At the r2SCAN ΔSCF on HSE06 geometries level, an O atom (bonded to 2 Si at 1.63 to 1.65 Å with an angle of 141°; 4.1 Å from the defect's centre; 0.8 Å into the amorphous SiO2 from the interface) at a Si dangling bond (backed by three Si, a centre of the Pb family) (charge +1; 1.3 Å into the Si from the interface) in a stack of SiO2 on (111) silicon (remark: atoms' shifts narrowly missed their lab check; one small model of the interface; a final state kept from drawing electrons into an empty level) shows an O 1s core-electron binding energy shift (ΔCEBE), zeroed at the interior average of the amorphous SiO2 film without the defect of -0.72 eV.
At the r2SCAN ΔSCF on r2SCAN+rVV10 geometries level, an O atom (bonded to C) of intact adsorbed tricarbonyl(2,3-dimethylbutadiene)ruthenium on (-111)-oriented monoclinic HfO2 after surface hydroxylation (2.3 × 10¹⁴ terminal and 2.3 × 10¹⁴ bridging OH groups/cm²) (coverage 0.76 × 10¹⁴ cm⁻²) (remark: not checked against measurements) shows a core-level O 1s binding-energy shift (relative to O bonded to C in gaseous Ru(dmbd)(CO)3) of 0.15 eV, an initial-state part of the O 1s shift (relative to O bonded to C in gaseous Ru(dmbd)(CO)3) of 0.93 eV and a final-state (screening) part of the O 1s shift (relative to O bonded to C in gaseous Ru(dmbd)(CO)3) of -0.78 eV.
According to LAK ΔSCF on r2SCAN geometries, an O atom (neighbours Ga at 1.84 Å (which has 5 O), In at 2.10 Å (5 O), In at 2.14 Å (6 O)) in amorphous ternary oxide containing indium and gallium in a mole ratio of 1 to 1 (defect-free, melt-quenched sample 2) (remark: not checked against measurements; a learned potential made the glass) has an O 1s BE shift vs. mean O BE of the defect-free film of 0.13 eV.
According to r2SCAN ΔSCF, an O atom (neighbours Zn at 1.95 Å (which has 4 O), Zn at 2.04 Å (4 O), In at 2.10 Å (5 O), In at 2.14 Å (6 O)) in non-crystalline In–Ga–Zn oxide with [In]:[Ga]:[Zn] = 1:3:2 (defect-free, melt-quenched sample 2) (remark: not checked against measurements; a learned potential made the glass) has an O 1s BE shift vs. mean O BE of the defect-free film of -0.41 eV.